## CaMgAg$_{2}$ intermetallic (space group No. 225)
PBE results
cell volume per atom: 22.2 Å^3/atom

## CsUO$_{6}$P (space group No. 129)
PBE results
cell volume per atom: 21.0 Å^3/atom

## KNaO (potassium sodium oxide) (space group No. 70)
PBE results
cell volume per atom: 18.8 Å^3/atom

## LiScZn$_{2}$Ge$_{2}$ (lithium scandium zinc germanide) (space group No. 164)
r2SCAN results
cell volume per atom: 16.4 Å^3/atom

## MnCoSi$_{2}$ (manganese cobalt silicide) (space group No. 4)
r²SCAN+rVV10 results
cell volume per atom: 11.0 Å^3/atom

## Li$_{2}$Fe$_{2}$MoO$_{5}$ (lithium iron molybdenum oxide) (space group No. 2)
r²SCAN+U results
cell volume per atom: 9.7 Å^3/atom

## Co$_{4}$GeSi$_{3}$ (space group No. 146)
r2SCAN results
cell volume per atom: 10.9 Å^3/atom

## cubic perovskite MgCsF$_{3}$
PBE0 results
cell volume per atom: 14.9 Å^3/atom